DFT results

* Si(100)-(2×1), with one NH2 and one H on each dimer, and every NH2 on the same side of the row, band of the wag of NH2 bonded to Si (mixed with the Si-N stretch of NH2 bonded to Si; the higher in wavenumber of 2 such; one mode per cell) at the reacting site after the step N-H* + MoO2Cl2 → N-MoO2Cl* + HCl, 1.2 nm² cell: rev-vdW-DF2 (remark: the product may have lower forms) harmonic frequency ω 625 cm^-1
* hydroxylated α-Al2O3(0001), with 15.3 bridging OH per nm², band of the O-H stretch of OH bonded to two Al (the higher in wavenumber of 2 such; 3 modes per cell) at the reacting site before the step O-H* + SiMe3Cl → O-SiMe3* + HCl, 1.4 nm² cell: rev-vdW-DF2 (remark: such values missed their lab check in r2SCAN+rVV10) intensity-weighted ⟨ν̃_harm⟩ 3732 cm^-1
* monoclinic hafnium(IV) oxide, Sc_Hf-H_i associate, charge 0, C1 symmetry, local vibrational mode: the 3rd highest of 3, a bend or wag of H across its bond to O: r2SCAN (remark: may lie within the host's longitudinal optical band) harmonic frequency ω 858 cm^-1, harmonic LVM frequency with one ¹⁶O located 0.98 Å from the defect H replaced by ¹⁸O 855 cm^-1
* 4H-SiC (P63mc), B on C's site next to interstitial H, 4H polytype, charge 0, Cs symmetry, local vibrational mode: the highest of 2, mainly a stretch of B-H: HSE06 at r2SCAN's lattice harmonic frequency ω 2597 cm^-1
* α-cristobalite SiO2(101) surface with 4.9 single silanol groups per nm², band of the rock of CH3 bonded to N (the 3rd highest in wavenumber of 3 such; 2 modes per cell) at the reacting site after the step O-H* + Mo(NtBu)2(NMe2)2 → O-Mo(NtBu)2(NMe2)* + HNMe2, 1.6 nm² cell: rev-vdW-DF2 (remark: such values missed their lab check in r2SCAN+rVV10; the product may have lower forms) intensity-weighted ⟨ν̃_harm⟩ 1035 cm^-1
* wurtzite AlN (P63mc), vacancy of N next to interstitial H, charge +2, C3v symmetry, local vibrational mode: the only one, 2-fold degenerate: PBEsol at r2SCAN's lattice (remark: the H fills the vacancy) harmonic frequency ω 925 cm^-1
* gallium mononitride, Fe_Ga-Si_Ga associate, charge +1, C1 symmetry, local vibrational mode: the 6th highest of 7, in a phonon gap: r2SCAN (remark: its lab check passed, but had no case like this) harmonic frequency ω 397 cm^-1, ω_harm (defect ²⁸Si → ³⁰Si) 391 cm^-1
* beta-trisilicon tetranitride, C_Si-Ti_Si associate, charge 0, Cs symmetry, local vibrational mode: the highest of 2, in a phonon gap: HSE06 at r2SCAN's lattice (remark: its lab check passed, but had no case like this; may lie within the host's longitudinal optical band) harmonic frequency ω 770 cm^-1
* gaseous WI2⁻, sextet, anion of: tungsten diiodide: ωB97X-D3(BJ) harmonic vibrational wavenumber (mode 1 of 4, in increasing order) 33 cm^-1, harmonic vibrational wavenumber (mode 2 of 4, in increasing order) 33 cm^-1, harmonic vibrational wavenumber (mode 3 of 4, in increasing order) 145 cm^-1, harmonic vibrational wavenumber (mode 4 of 4, in increasing order) 202 cm^-1
* Ge(110) surface with all other sites capped by H, band of the bend of SH bonded to Ge (one mode per cell) at the reacting site after the step H2S(g) → SH* + H* (at two bonded surface atoms (bare Ge and bare Ge)), 1.4 nm² cell: rev-vdW-DF2 (remark: the product may have lower forms) harmonic frequency ω 679 cm^-1
* bixbyite In2O3 (Ia-3), interstitial N, charge +3, C2 symmetry, local vibrational mode: the 2nd highest of 3, an asymmetric O-N-O stretch: r2SCAN (remark: its lab check passed, but had no case like this) harmonic frequency ω 1218 cm^-1, ν̃_harm (¹⁴N → ¹⁵N at the defect's N) 1193 cm^-1
* HfSiO4 (I41/amd), Y on Hf's site next to interstitial H, charge 0, C1 symmetry, local vibrational mode: the 3rd highest of 4, in a phonon gap: RPBE at r2SCAN's lattice (remark: its lab check passed, but had no case like this) harmonic frequency ω 839 cm^-1
* gaseous InBrI, name: bromoiodoindium: ωB97X-D3(BJ) harmonic vibrational wavenumber (mode 1 of 3, in increasing order) 53 cm^-1, harmonic vibrational wavenumber (mode 2 of 3, in increasing order) 198 cm^-1, harmonic vibrational wavenumber (mode 3 of 3, in increasing order) 260 cm^-1
* clean Si0.75Ge0.25(001)-2×1, band of the bend of SiH bonded to two Cl and Si (the lower in wavenumber of 2 such; one mode per cell) at the reacting site after the step SiH2Cl2(g) → SiHCl2* + H* (at the two atoms of one dimer (bare Si and bare Si)), 2.4 nm² cell: r2SCAN+rVV10 (remark: the product may have lower forms) harmonic frequency ω 742 cm^-1, harmonic frequency with H replaced by D 579 cm^-1
* zinc-blende GeSi (F-43m, No. 216), C_i defect, an ordered alloy, charge -1, Cs symmetry, local vibrational mode: the highest of 3: PBEsol at r2SCAN's lattice vibrational wavenumber in the harmonic approximation using a cell with 64 sites and a single k point 1021 cm^-1
* gallium monoarsenide, As_Ga-Be_Ga associate, charge -1, Cs symmetry, local vibrational mode: the 2nd highest of 3: r2SCAN harmonic frequency ω 470 cm^-1, vibrational wavenumber in the harmonic approximation using a cell with 64 sites and a single k point 490 cm^-1
* gaseous BiBr3⁺, doublet, cation of: bismuth tribromide: ωB97X-D3(BJ) harmonic vibrational wavenumber (mode 1 of 6, in increasing order) 65 cm^-1, harmonic vibrational wavenumber (mode 2 of 6, in increasing order) 75 cm^-1, harmonic vibrational wavenumber (mode 3 of 6, in increasing order) 144 cm^-1, harmonic vibrational wavenumber (mode 4 of 6, in increasing order) 174 cm^-1, harmonic vibrational wavenumber (mode 5 of 6, in increasing order) 245 cm^-1, harmonic vibrational wavenumber (mode 6 of 6, in increasing order) 273 cm^-1